{"formula": "gas-phase reaction Mg(iPrCp)2 → Mg(iPrCp) + iPrCp", "xc": "PBE0-D3(BJ)", "shortest Mg-C distance to the leaving group in the reactant geometry [angstrom]": 2.314, "longest Mg-C(leaving ligand) distance in the reactant geometry [angstrom]": 2.337, "sum of Wiberg-Mayer bond orders to the leaving ligand": 0.31, "q_Bader(leaving ligand) in the reactant [e]": -0.85, "bond snapping energy (electronic, unrelaxed fragments) [kJ mol⁻¹]": 354}